First-principles data

crystal  symmetry  case  method  result  experiment
rutile SnO2  P42/mnm  -  HSE06  calculated largest energy gap near the Fermi level 2.756 eV; calculated HOMO-LUMO gap 2.756 eV  band gap = 3.5 eV (n-type electrode)
tarbuttite (HZn2PO5)  -  Al(Zn) (site 1 of 2), 1-in-8 replacement  PET-OMat-S+D3(BJ) (machine-learned potential)  substitution energy E_sub -2.50 eV  -
GaB2Al3As6  No. 157  -  SevenNet-0 (machine-learned potential)  bulk modulus 74 GPa  -
zinc blende CdSe  -  (110) facet, 4.4 Å slab  LDA  E_vac − E_CBM 4.19 eV  CdSe (hexagonal, P63mc): electron affinity = 4.95 eV
Sn2GeSeTe2  P3m1  (11-20) surface, 4.3 Å film  WC  E_vac − E_CBM 3.75 eV  -
NbP  No. 109  Se(P), 25% Se-doped  WC  calculated HOMO-LUMO gap 0.000 eV  -
SnZnSe2  No. 160  ultrathin sheet, number of layers: 1  SevenNet-l3i5+D3(BJ) (machine-learned potential)  cleavage energy 0.36 J m⁻²  -
SnGe2W3O15  No. 8  -  PBEsol  electron effective mass m* 1.75 m0  -